GdRu₂Si (No. 63); DFT-r2SCAN (remark: the magnetic order is undecided); magnetic moment per atom 0.00 μ_B/atom
BaCa₇Hf₁₂O₃₂ (No. 8); DFT-r2SCAN; magnetic moment per atom 0.00 μ_B/atom
cadmium tetraphosphide (No. 14); DFT-PBEsol; magnetic moment per atom 0.00 μ_B/atom
CaGeN₂ (No. 122); DFT-HSE06; magnetic moment per atom 0.00 μ_B/atom